Computed values

harmonic transition-state theory on rev-vdW-DF2 gives SiHSiH_ad → 2 SiH_ad on Mo(321) (remark: this method missed its lab check on barriers) a lg(k_fwd/s⁻¹) at 200 °C of 8.2, a lg(k_fwd/s⁻¹) at 300 °C of 9.1, a lg(k_fwd/s⁻¹) at 400 °C of 9.7 and a log10 of the reverse rate constant in s⁻¹ at 300 °C, per site at unit coverages of 6.9.
harmonic transition-state theory on r²SCAN+rVV10//rev-vdW-DF2 gives cyclo[CCHCHCHCHCH]* + * → cyclo[CCCHCHCHCH]* + H* over Ru(10-11) (remark: the same calculation in rev-vdW-DF2 missed its lab check on barriers) a lg(k_fwd/s⁻¹) at 200 °C of 9.0, a lg(k_fwd/s⁻¹) at 300 °C of 9.8, a lg(k_fwd/s⁻¹) at 400 °C of 10.3 and a log10 of the reverse rate constant in s⁻¹ at 300 °C, per site at unit coverages of 6.5.
harmonic transition-state theory on r²SCAN+rVV10//rev-vdW-DF2 gives the reaction Rh(cod)(Cp)* → Rh(Cp)* + cod* on Rh(111) precovered with 3.8 NH per nm² (1.57 nm² cell, cod: 1,5-cyclooctadiene) (remark: the same calculation in rev-vdW-DF2 missed its lab check on clean surfaces' barriers; the energy of spin polarization is rev-vdW-DF2's; DFT didn't follow the whole path; the slab's lower magnetic state isn't used; may be too fast, as any rise to the separated fragments isn't counted) a lg(k_fwd/s⁻¹) at 200 °C of -4.4, a lg(k_fwd/s⁻¹) at 300 °C of -1.2, a lg(k_fwd/s⁻¹) at 400 °C of 1.0 and a log10 of the reactive uptake coefficient at 300 °C, excluding site blocking by the layer of -8.6.